r2SCAN+U run on Eu2VO4 (C2/m) finished: maximum ρλ over the transport axes = 109 ×10⁻¹⁶ Ω m², degree of transport spin polarisation = 100 %
DFT-r2SCAN run on η-Al2NiTi3N finished: electric field gradient (EFG) V_zz at nitrogen nuclei = -0.66 ×10²¹ V/m², N quadrupolar asymmetry parameter η_Q = 0.00, size of the N NMR quadrupolar coupling C_Q = 0.326 MHz, highest zero-field quadrupole resonance frequency of the N nuclei = 0.244 MHz
DFT-r2SCAN run on CrMn2Ge (F-43m) finished: reflectivity (450 nm) = 38 %, reflectivity (550 nm) = 41 %, reflectivity (633 nm) = 43 %, reflectivity (650 nm) = 45 %
r2SCAN+U run on cubic perovskite SrFeO3 (Pm-3m) finished: real relative permittivity (n² − k²) at 633 nm = 4.1, Im(ε) at 633 nm = 4.2